* Sr$_3$TiRu$_2$O$_9$ in Cmmm, +2.25% axial strain in the [100] direction: PBE magnetic moment 0.2 Bohr magnetons per atom
* Co$_5$Pd$_3$Si$_2$Ge$_2$ in Pmm2: LDA magnetic moment 0.1 Bohr magnetons per atom
* MnSe in I$\bar{4}$m2: SCAN magnetic moment 0.0 Bohr magnetons per atom
* BaMnO$_3$ in R3m: HSE06 magnetic moment 0.2 Bohr magnetons per atom
* LaYV$_2$O$_6$ in P$\bar{3}$m1, FM spin arrangement: PBE magnetic moment 0.4 Bohr magnetons per atom
* LiSrTiH6 in F-43m, -3% uniaxial strain along [111], other dimensions held: RPBE magnetic moment 0.1 Bohr magnetons per atom
* TiCr$_2$Ge$_6$ in C222, (001) in-plane biaxial strain of -3%: BLYP magnetic moment 0.2 Bohr magnetons per atom
* BaFe2TiO6 in R3, +2% uniaxial strain along [0001]: SCAN magnetic moment 0.0 Bohr magnetons per atom
* L10 MnPd in P4/mmm: PBE (remark: not the ground state) magnetic moment 2.2 Bohr magnetons per atom
* Gd$_2$Pd$_2$Bi in P4/mbm: PBE+U magnetic moment 2.9 Bohr magnetons per atom
* SbFeO$_2$F$_2$ in C2/c, (100) in-plane biaxial strain of -1%: r²SCAN magnetic moment 0.0 Bohr magnetons per atom
* Sr$_2$FeO$_3$F in P4/nmm, (001) in-plane biaxial strain of +1%: r²SCAN magnetic moment 0.7 Bohr magnetons per atom
* Ba$_2$CrAsO$_6$ in Fm$\bar{3}$m: r²SCAN magnetic moment 0.0 Bohr magnetons per atom
* CuSc2PbO6 in P-6m2: LDA magnetic moment 0.0 Bohr magnetons per atom
* Mn2FePd9 in P4/mmm, on the lattice of Mn2FeNi9: LDA magnetic moment 0.9 Bohr magnetons per atom
* L12 Fe$_3$Ga in Pm$\bar{3}$m, ε = -2.4% along [001], all other strain components zero: LAK magnetic moment 1.9 Bohr magnetons per atom